At the HSE06+D3(BJ) level, a neutral Sn-on-S antisite (site 2 of 5) in Hf2S5Se3Sn2 (Pm, monoclinic) (periodic cell with 24 atoms) (remark: doubtful: the cells may differ in a second way, such as a distortion that only some of them made, so their differences needn't come from the stated change) shows a computed E_gap (HOMO-LUMO) of 0.000 eV.
According to HSE, a Mn-for-Cr substitution in CrH6Sc2 (Fm-3m, cubic) (1 in every 4 substituted) has a computed E_gap (HOMO-LUMO) of 0.000 eV.
According to HSE, a neutral Tl vacancy defect in I4KRb2Tl (P2/m, monoclinic) (periodic cell with 32 atoms) (remark: doubtful: the run may have ended in a false, metastable or unconverged electronic or spin state) has a computed E_gap (HOMO-LUMO) of 0.000 eV.
According to HISS, a neutral O vacancy defect (site 2 of 3) in NaO6RuSr2 (P21/c, monoclinic) (periodic cell with 40 atoms) has a computed E_gap (HOMO-LUMO) of 1.397 eV, a total spin magnetic moment of the cell of 6 μB and a largest atomic spin magnetic moment of 1.238 μB.
At the r²SCAN level, a Nb-for-Pb substitution (6-fold site) in O4Pb3 (P42/mbc, tetragonal) (1 in every 12 substituted) shows a computed E_gap (HOMO-LUMO) of 0.000 eV.
At the GGA-PBEsol level, C substituting for B (next to 4 As) in B4PAs2Sb (R3m) (1 in 16) shows a computed E_gap (HOMO-LUMO) of 0.000 eV.
According to SCAN0, Sn substituting for Ga in CaGaAlS4 (C2/c) (1 in 6) has a computed E_gap (HOMO-LUMO) of 1.759 eV, a total spin magnetic moment of the cell of 1 μB and a largest atomic spin magnetic moment of 0.209 μB.
According to DFT-LDA, a neutral Zn-on-Cd antisite in CdS2TeZn2 (P3m1, trigonal) (periodic cell with 24 atoms) has a computed E_gap (HOMO-LUMO) of 0.076 eV.